formula; symmetry; theory; polycrystalline transverse sound velocity [km s⁻¹]; Debye temperature (elastic) [K]
Ag2TlInI4 (silver thallium indium iodide); I422; PET-OMAD-S (machine-learned potential); 1.063; 112.4
NbW2V3C3 (niobium tungsten vanadium carbide); R3; PET-OMat-S (machine-learned potential); 3.441; 498.7
HfSc3N4 (hafnium scandium nitride); Pm-3m; PET-MAD-S 1.6 (machine-learned potential); 5.166; 754.7
O4S3TeZr4; R3; MACE-MPA-0 (machine-learned potential); 2.696; 356.0
ordered Sn0.875Ge0.125; P-43m; GFN1-xTB (tight binding); 1.720; 180.6
Zn4Te3Se; P-43m; Stillinger-Weber (force field); 2.148; 239.1
B4As3N; P-43m; LDA; 5.479; 803.5
Ta3NbN4; C2; PET-OMAD-S (machine-learned potential); 3.810; 571.4